Computed values

formula & system & functional & remark & result \\
\hline
the aqueous cleavage of the Hf-O bond of Hf(OH)3-OAl(OH)2(H2O) (a cluster model of doped or mixed HfO2) by H2O2 (keeping its O-O bond) & 3 further explicit waters, etchant at 1 mol/L, a path on which the metal first binds the new group & ωB97M-V/SMD//B3LYP-D4 & this method missed its lab check; includes the metal's uptake of water; the metal may hold too few waters; forms with a further bridge, which can be much lower, were left out & electronic energy of the third intermediate relative to the separated reactants (with the bond whole and a new group other than water on the metal) -170.3 kJ/mol; electronic energy change from the isolated reactants to the fourth TS (cleavage of the hafnium–oxygen bond) -110.0 kJ mol⁻¹; ΔE$_{elec}$ of the product complex vs. separated reactants -126.9 kJ mol⁻¹ \\
aqueous cleavage of the Si-O bond of Si(OH)2-O in the ring Si(OH)2O(SiH2O)4 (a cluster model of SiO2) by water & associative route in pure H₂O, 3 explicit waters in addition to the reactants & ωB97M-V/SMD//B3LYP-D4 & this method missed its lab check & electronic energy change from the isolated reactants to intermediate 3 (adduct) 10.6 kJ mol⁻¹; electronic energy change from the isolated reactants to the fourth TS (cleavage of the silicon–oxygen bond) 13.8 kJ mol⁻¹; ΔE$_{elec}$ of the product complex vs. separated reactants -35.5 kJ mol⁻¹ \\
Si–O bond cleavage in SiF$_3$-OSi(OH)$_3$ (a cluster model of SiO$_2$) by HF together with H$_3$O⁺ in aqueous solution & 3 extra explicit H2O, [preassociated etchant] = 1 M, associative mechanism & ωB97M-V/SMD//B3LYP-D4 & this method missed its lab check & electronic energy change from the isolated reactants to intermediate 3 (adduct) -68.1 kJ mol⁻¹; electronic energy change from the isolated reactants to the fourth TS (cleavage of the silicon–oxygen bond) -45.6 kJ mol⁻¹; ΔE$_{elec}$ of the product complex vs. separated reactants -52.4 kJ mol⁻¹ \\
Si-N bond breaking by HF(aq) in SiCN modeled as a Si(CH$_3$)(NH$_2$)$_2$-NHSiH$_3$ cluster & 3 additional explicit water molecules, 1 M etchant, associative mechanism & ωB97M-V/SMD//B3LYP-D4 & this method missed its lab check & electronic energy change from the isolated reactants to intermediate 3 (adduct) -121.6 kJ mol⁻¹; electronic energy of the fourth transition state relative to the separated reactants (Si-F forms) -80.9 kJ/mol; electronic energy change from the separate reactants to the fourth intermediate (adduct) -116.1 kJ mol⁻¹; electronic energy of the fifth transition state relative to the separated reactants (H transfer) -78.0 kJ/mol; electronic energy of the fifth intermediate (adduct) relative to the separated reactants -85.8 kJ mol⁻¹; electronic energy of the sixth transition state relative to the separated reactants (H transfer) -75.9 kJ/mol \\
the aqueous cleavage of the Sb-O bond of Sb(OH)2-OSb(OH)2 (a cluster model of the native oxide of a III-V compound of Sb) by F⁻ & 3 further explicit waters, etchant at 1 mol/L, associative path & ωB97M-V/SMD//B3LYP-D4 & this method missed its lab check & electronic energy change from the isolated reactants to intermediate 3 (adduct) -11.1 kJ mol⁻¹; ΔE$_{elec}$ of the product complex vs. separated reactants -31.1 kJ mol⁻¹ \\
aqueous reaction of H$_3$PO$_4$ with Si(NH$_2$)$_2$F–N(SiH$_3$)$_2$ (a molecular model of silicon nitride) to cleave the Si–N linkage & 3 additional explicit water molecules, 1 M etchant, associative mechanism & ωB97M-V/SMD//B3LYP-D4 & this method missed its lab check & electronic energy change from the isolated reactants to intermediate 3 (adduct) -157.7 kJ mol⁻¹; electronic energy change from the separated reactants to the fourth transition state (transfer of hydrogen) -155.8 kJ mol⁻¹; electronic energy change from the separate reactants to the fourth intermediate (adduct) -165.4 kJ mol⁻¹; electronic energy of the fifth transition state relative to the separated reactants (2 H transfers) -118.5 kJ/mol; electronic energy of the fifth intermediate (adduct) relative to the separated reactants -164.5 kJ mol⁻¹; electronic energy of the sixth transition state relative to the separated reactants (Si-N breaks) -139.1 kJ/mol \\
the aqueous cleavage of the Si-O bond of SiF3-OSiH3 (a cluster model of SiO2) by water (helped by H2PO4⁻) & 3 further explicit waters, etchant at 1 mol/L, associative path & ωB97M-V/SMD//B3LYP-D4 & this method missed its lab check & electronic energy change from the isolated reactants to intermediate 3 (adduct) -36.0 kJ mol⁻¹; electronic energy change from the isolated reactants to the fourth TS (cleavage of the silicon–oxygen bond) -20.9 kJ mol⁻¹; ΔE$_{elec}$ of the product complex vs. separated reactants -55.7 kJ mol⁻¹ \\
the aqueous cleavage of the Si-N bond of Si(NHSiH3)(OH)2-NHSiH3 (a cluster model of silicon nitride) by acid hydrolysis with H3O⁺ & 3 further explicit waters, etchant at 1 mol/L, associative path & ωB97M-V/SMD//B3LYP-D4 & this method missed its lab check & electronic energy change from the isolated reactants to intermediate 3 (adduct) -93.5 kJ mol⁻¹; ΔE$_{elec}$ of the product complex vs. separated reactants -102.8 kJ mol⁻¹ \\
aqueous-phase scission of the germanium–oxygen bond in GeCl$_3$-OGeH$_3$ (a molecular model for GeO$_2$) by the F⁻ ion & 3 additional explicit water molecules, 1 M etchant, associative mechanism & ωB97M-V/SMD//B3LYP-D4 & this method missed its lab check & electronic energy change from the isolated reactants to intermediate 3 (adduct) -94.1 kJ mol⁻¹; electronic energy change from the isolated reactants to the fourth TS (cleavage of the germanium–oxygen bond) -65.1 kJ mol⁻¹; ΔE$_{elec}$ of the product complex vs. separated reactants -77.7 kJ mol⁻¹ \\
attack by HF$_2$⁻(aq) on the SiON model cluster Si(NH$_2$)$_2$(OH)-OSiH$_3$ with rupture of the Si–O bond & 3 additional explicit water molecules, 1 M etchant, associative mechanism & ωB97M-V/SMD//B3LYP-D4 & this method missed its lab check & electronic energy change from the isolated reactants to intermediate 3 (adduct) -141.2 kJ mol⁻¹; electronic energy change from the isolated reactants to the fourth TS (cleavage of the silicon–oxygen bond) -63.4 kJ mol⁻¹; ΔE$_{elec}$ of the product complex vs. separated reactants -104.5 kJ mol⁻¹ \\
Si–N bond cleavage in the silicon nitride cluster model Si(NH$_2$)$_2$F-NHSiH$_3$ by two HF molecules in aqueous solution & 3 extra explicit H2O, [preassociated etchant] = 1 M, associative mechanism & ωB97M-V/SMD//B3LYP-D4 & this method missed its lab check & electronic energy change from the isolated reactants to intermediate 3 (adduct) -208.4 kJ mol⁻¹; electronic energy of the fourth transition state relative to the separated reactants (2 H transfers) -148.9 kJ/mol; electronic energy change from the separate reactants to the fourth intermediate (adduct) -177.5 kJ mol⁻¹; E$_{el}$(TS5, Si–N cleavage) − E$_{el}$(separated reactants) -142.3 kJ mol⁻¹; ΔE$_{elec}$ of the product complex vs. separated reactants -236.8 kJ mol⁻¹ \\
Ga-O bond scission by aqueous HF$_2$⁻ in Ga(OH)$_2$(H$_2$O)-OSi(OH)$_3$ (a model cluster for Ga silicate) & 3 extra explicit H2O, [etchant] = 1 M, incoming ligand coordinates to the metal first & ωB97M-V/SMD//B3LYP-D4 & this method missed its lab check; includes the metal's uptake of water; the metal may hold too few waters; forms with a further bridge, which can be much lower, were left out & electronic energy of the third intermediate relative to the separated reactants (with the bond whole and a new group other than water on the metal) -107.1 kJ/mol; electronic energy change from the isolated reactants to the fourth TS (cleavage of the gallium–oxygen bond) -99.9 kJ mol⁻¹; ΔE$_{elec}$ of the product complex vs. separated reactants -115.2 kJ mol⁻¹ \\
Ge-O bond breaking by NH$_3$(aq) in GeO$_2$ modeled as a Ge(OH)$_3$-OGe(OH)$_3$ cluster & 3 additional explicit water molecules, 1 M etchant, associative mechanism & ωB97M-V/SMD//B3LYP-D4 & this method missed its lab check & electronic energy change from the isolated reactants to intermediate 3 (adduct) -51.7 kJ mol⁻¹; electronic energy change from the isolated reactants to the fourth TS (cleavage of the germanium–oxygen bond) -50.4 kJ mol⁻¹; ΔE$_{elec}$ of the product complex vs. separated reactants -79.1 kJ mol⁻¹ \\
the aqueous cleavage of the Nb-O bond of NbO(OH)2-ONbO(OH)2 (a cluster model of Nb2O5) by H2O2 (keeping its O-O bond) & 3 further explicit waters, etchant at 1 mol/L, a path on which the metal first binds the new group & ωB97M-V/SMD//B3LYP-D4 & this method missed its lab check; includes the metal's uptake of water; the metal may hold too few waters; forms with a further bridge, which can be much lower, were left out & electronic energy of the third intermediate relative to the separated reactants (with the bond whole and a new group other than water on the metal) -93.2 kJ/mol; ΔE$_{elec}$ of the product complex vs. separated reactants -94.8 kJ mol⁻¹ \\
Si nitride Si-N bond cleavage by F⁻ (Si(OH)$_3$-NHSiH$_3$ cluster, water as solvent) & 3 additional explicit water molecules, 1 M etchant, associative mechanism & ωB97M-V/SMD//B3LYP-D4 & this method missed its lab check & electronic energy change from the isolated reactants to intermediate 3 (adduct) -32.9 kJ mol⁻¹; electronic energy change from the isolated reactants to the fourth TS (cleavage of the silicon–nitrogen bond) -29.0 kJ mol⁻¹; ΔE$_{elec}$ of the product complex vs. separated reactants -70.6 kJ mol⁻¹ \\
the aqueous cleavage of the Si-O bond of Si(OSiH3)2(OH)-OSiH3 (a cluster model of SiO2) by water & 3 further explicit waters, in pure water, associative path & ωB97M-V/SMD//B3LYP-D4 & this method missed its lab check & electronic energy change from the isolated reactants to intermediate 3 (adduct) 6.1 kJ mol⁻¹; electronic energy change from the isolated reactants to the fourth TS (cleavage of the silicon–oxygen bond) 16.4 kJ mol⁻¹; ΔE$_{elec}$ of the product complex vs. separated reactants -31.0 kJ mol⁻¹ \\